Computed values

| Crystal | Symmetry | Case | Functional | Computed band gap Eg [eV] |
|---|---|---|---|---|
| Mg2SnPbS2Se2 | Cm, monoclinic | uniaxial strain ε = -1% along [001] | PBEsol | 0.87 |
| CaAl2O4 | P21/m | - | HSE06 | 6.91 |
| Fr2Ag5AuS4 | C2/m, monoclinic | - | DD-PBE0 | 3.21 |
| Sr2Ru4Si2AsP | Amm2, orthorhombic | uniaxial strain ε = -1% along [010] | AM05 | 0.00 |
| Ga4AlP2Bi2Sb | Cm, monoclinic | - | HSE12s | 0.41 |
| Mg3IrNi2In3 | P-62m, hexagonal | - | HSE06 | 0.00 |
| CdPbSeTe | P3m1 | - | revM06 | 2.73 |
| LaTi2Al4 | I4/mmm | - | optB88-vdW | 0.00 |
| HfZrNbTe6 | P3m1, trigonal | (0001) biaxial strain, ε = -1.6% | rVV10 | 0.00 |
| ZrTaHf2 | Fm-3m, cubic | - | LDA | 0.00 |
| ScAuO2 | R-3m, rhombohedral | (0001) biaxial strain, ε = +3% | AM05 | 2.11 |
| TiTaNbRh | F-43m, cubic | with the lattice vectors of TiTaMoRh | HSE06 | 0.00 |